Simulation summary

Compound	Theory	Remark	Result	measured
Fm-3m Cu(100) contact to Pna2_1 CdP2(010), lattice match 3	r2SCAN+rVV10 with HSE06 band edges	this method failed a lab check: a barrier's change between two metals on one substrate	Schottky barrier height for electrons 1.35 eV; Schottky barrier height for holes 0.765 eV	Cu on CdP2: Schottky barrier for electrons = 0.85 eV (single crystal, 2e+17 carriers per cm³, n-type, electrochemically deposited metal, cleaved surface, capacitance-voltage)
Pa-3 RuTe2(100)/Fd-3m Ge(100) stack	r2SCAN+rVV10	-	interface separation energy 1.44 J/m2; shortest interfacial contact distance 2.57 Å; interface dipole barrier 0.00664 eV	-